An H atom (neighbours Zn at 1.89 Å (which has 3 O), In at 2.12 Å (4 O), In at 2.16 Å (4 O), In at 2.17 Å (5 O); nearest O at 2.60 and 2.63 Å) at an O vacancy holding one H (charge 0; as H on metal; the missing O was bonded to 3 In and 1 Zn; nearest metals Zn at 1.8 Å, In at 1.9 Å, In at 2.3 Å, In at 2.3 Å and Ga at 3.5 Å) in amorphous-phase InGaZnO4 was studied in HSE06 on r²SCAN geometries (remark: a learned potential made the glass; it may ionize in a larger cell; this form is never the stable one in HSE06), where its s-orbital spin population in the atom's PAW sphere equals 0.029 electrons.
Within HSE06 on r²SCAN geometries, an O atom (neighbours Ga at 1.87 Å (which has 4 O), Ga at 1.87 Å (4 O), Ga at 2.27 Å (5 O); 2.55 Å from the defect) at an O vacancy holding one H (charge 0; as H on metal; the missing O was bonded to 3 Ga; nearest metals Ga at 2.1 Å, Ga at 2.3 Å, Ga at 2.5 Å, Ga at 3.2 Å and In at 3.4 Å) in amorphous indium-gallium oxide (1:5 In:Ga) (remark: a learned potential made the glass; this form is never the stable one in HSE06) is found to have a s-orbital spin population in the atom's PAW sphere of 0.009 electrons and an on-site p spin magnetisation within the PAW radius of 0.058 electrons.
An O atom (neighbours Zn at 1.97 Å (which has 4 O), Zn at 1.98 Å (3 O), Zn at 2.03 Å (4 O), In at 2.14 Å (3 O); 3.14 Å from the defect) at an O vacancy holding one H (charge 0; as H on metal; the missing O was bonded to 4 Zn; nearest metals Zn at 1.8 Å, Zn at 2.2 Å, Zn at 2.8 Å, Zn at 2.9 Å and In at 3.4 Å) in amorphous 1:3:6 indium-gallium-zinc oxide was studied in r²SCAN (remark: a learned potential made the glass; it may ionize in a larger cell; this form is never the stable one in HSE06), where its s-orbital spin population in the atom's PAW sphere equals 0.013 electrons and its on-site p spin magnetisation within the PAW radius equals 0.079 electrons.
An O atom (neighbours Ga at 1.86 Å (which has 4 O), Ga at 1.95 Å (5 O), Ga at 2.15 Å (5 O); 2.62 Å from the defect) at an O vacancy with one H 3.0 Å away (charge 0; as H on metal; the missing O was bonded to 3 Ga; the metals nearest to the vacant site are Ga at 1.2 Å, Ga at 1.8 Å, Ga at 2.5 Å, Ga at 3.1 Å and Ga at 3.2 Å) in amorphous-phase Ga2O3 was studied in HSE06 on r²SCAN geometries (remark: a learned potential made the glass; this form is never the stable one in HSE06), where its s-orbital spin population in the atom's PAW sphere equals 0.006 electrons and its on-site p spin magnetisation within the PAW radius equals 0.071 electrons.
An O atom (neighbours In at 2.13 Å (which has 4 O), In at 2.14 Å (5 O), In at 2.19 Å (6 O), In at 2.23 Å (6 O); 3.53 Å from the defect) at an O vacancy holding one H (charge 0; as H on metal; the missing O was bonded to 2 In and 1 Zn; nearest metals In at 2.1 Å, In at 2.2 Å, Zn at 2.8 Å, In at 3.5 Å and Zn at 3.7 Å) in amorphous indium-zinc oxide (2:1 In:Zn) was studied in HSE06 on r²SCAN geometries (remark: a learned potential made the glass; it may ionize in a larger cell; this form is never the stable one in HSE06), where its s-orbital spin population in the atom's PAW sphere equals 0.007 electrons and its on-site p spin magnetisation within the PAW radius equals 0.054 electrons.
A Zn atom (neighbours O at 1.95, 1.97 and 1.97 Å; nearest metal Zn at 2.72 Å; 2.11 Å from the defect) at an O vacancy (charge +1; the missing O was bonded to 4 Zn; nearest metals Zn at 1.8 Å, Zn at 2.1 Å, Zn at 3.1 Å, Zn at 3.2 Å and In at 3.4 Å) in amorphous In-Ga-Zn oxide (In:Ga:Zn = 1:1:4) was studied in HSE06 on r²SCAN geometries (remark: a learned potential made the glass; it may ionize in a larger cell; this form is never the stable one in HSE06), where its s-orbital spin population in the atom's PAW sphere equals 0.061 electrons, its on-site p spin magnetisation within the PAW radius equals 0.052 electrons and its atomic d spin population ρd within the PAW radius equals 0.003 electrons.
A Zn atom (neighbours O at 1.91, 1.99 and 1.99 Å; H at 1.76 Å; nearest metal In at 2.93 Å; 1.76 Å from the defect) at an O vacancy with one H 3.3 Å away (charge 0; as H on metal; the missing O was bonded to 1 In, 1 Ga and 1 Zn; the metals nearest to the vacant site are In at 1.7 Å, Zn at 2.1 Å, In at 2.2 Å, Ga at 3.4 Å and In at 3.5 Å) in amorphous In-Ga-Zn oxide (In:Ga:Zn = 2:1:2) was studied in HSE06 on r²SCAN geometries (remark: a learned potential made the glass; this form is never the stable one in HSE06), where its s-orbital spin population in the atom's PAW sphere equals -0.002 electrons, its on-site p spin magnetisation within the PAW radius equals 0.001 electrons and its atomic d spin population ρd within the PAW radius equals 0.007 electrons.
Within LAK on r²SCAN geometries, an O atom (neighbours Ga at 1.96 Å (which has 5 O), Ga at 1.99 Å (4 O), In at 2.31 Å (6 O), In at 2.41 Å (7 O); 2.33 Å from the defect) at an O vacancy with one H 3.1 Å away (charge 0; as H on metal; the missing O was bonded to 1 In and 2 Ga; the metals nearest to the vacant site are Ga at 1.9 Å, Ga at 2.2 Å, In at 2.2 Å, Ga at 2.6 Å and Ga at 3.5 Å) in amorphous indium-gallium oxide (1:1 In:Ga) (remark: a learned potential made the glass; it may ionize in a larger cell; this form is never the stable one in HSE06) is found to have a s-orbital spin population in the atom's PAW sphere of 0.005 electrons and an on-site p spin magnetisation within the PAW radius of 0.052 electrons.
Within HSE06 on r²SCAN geometries, an H atom (neighbours Ga at 1.63 Å (which has 3 O), Zn at 1.87 Å (3 O); nearest O at 2.77 and 2.81 Å) at an O vacancy holding one H (charge 0; as H on metal; the missing O was bonded to 2 Ga and 1 Zn; nearest metals Zn at 1.7 Å, Ga at 1.8 Å, Ga at 2.2 Å, Zn at 3.8 Å and Zn at 3.8 Å) in amorphous gallium-zinc oxide (2:1 Ga:Zn) (remark: a learned potential made the glass; the structure isn't a minimum in HSE06; it may ionize in a larger cell; this form is never the stable one in HSE06) is found to have a s-orbital spin population in the atom's PAW sphere of 0.007 electrons.
Within LAK on r²SCAN geometries, an O atom (neighbours In at 2.16 Å (which has 5 O), In at 2.30 Å (6 O), In at 2.30 Å (4 O), In at 2.40 Å (5 O), In at 2.48 Å (5 O); 2.68 Å from the defect) at an O vacancy holding one H (charge 0; as H on metal; the missing O was bonded to 2 In and 1 Ga; nearest metals Ga at 2.1 Å, In at 2.4 Å, In at 2.8 Å, In at 3.2 Å and In at 3.5 Å) in amorphous 10:1:1 indium-gallium-zinc oxide (remark: a learned potential made the glass; it may ionize in a larger cell; this form is never the stable one in HSE06) is found to have a s-orbital spin population in the atom's PAW sphere of 0.006 electrons and an on-site p spin magnetisation within the PAW radius of 0.046 electrons.
A Zn atom (neighbours O at 1.90, 1.92 and 2.05 Å; nearest metal Zn at 2.88 Å; 2.09 Å from the defect) at an O vacancy with one H 4.0 Å away (charge 0; as H on metal; the missing O was bonded to 2 In and 2 Zn; the metals nearest to the vacant site are Ga at 1.8 Å, In at 2.0 Å, Zn at 2.1 Å, Zn at 2.8 Å and Zn at 3.3 Å) in amorphous 1:1:2 indium-gallium-zinc oxide was studied in LAK on r²SCAN geometries (remark: a learned potential made the glass; this form is never the stable one in HSE06), where its s-orbital spin population in the atom's PAW sphere equals 0.005 electrons, its on-site p spin magnetisation within the PAW radius equals 0.021 electrons and its atomic d spin population ρd within the PAW radius equals 0.019 electrons.
Within r²SCAN, a Ga atom (neighbours O at 1.83, 1.86, 1.88 and 1.89 Å; nearest metal Ga at 2.71 Å; 2.32 Å from the defect) at an O vacancy holding one H (charge 0; as H on metal; the missing O was bonded to 3 Ga; nearest metals Ga at 1.7 Å, Ga at 1.9 Å, Ga at 2.3 Å, Zn at 3.4 Å and Zn at 3.7 Å) in amorphous gallium-zinc oxide (1:2 Ga:Zn) (remark: a learned potential made the glass; it may ionize in a larger cell; this form is never the stable one in HSE06) is found to have a s-orbital spin population in the atom's PAW sphere of 0.006 electrons, an on-site p spin magnetisation within the PAW radius of 0.004 electrons and an atomic d spin population ρd within the PAW radius of 0.003 electrons.